Computed values

PET-OMat-S (machine-learned potential) gives AlIn5Ga2N6As2 in Imm2, #44 a longitudinal acoustic velocity (polycrystalline average) of 5.195 km s⁻¹, a vt (polycrystal) of 2.786 km s⁻¹ and a Debye temperature derived from elastic moduli of 360.2 K.
PET-OMat-S (machine-learned potential) predicts that zinc-blende GaSb in F-43m has a longitudinal acoustic velocity (polycrystalline average) of 4.032 km s⁻¹, a vt (polycrystal) of 2.393 km s⁻¹ and a Debye temperature derived from elastic moduli of 253.8 K. Experimentally, GaSb (F-43m) has a longitudinal speed of sound of 4.26 km/s (298 K), a transverse speed of sound of 2.52 km/s and a Debye temperature of 266 K (referred to 0 K).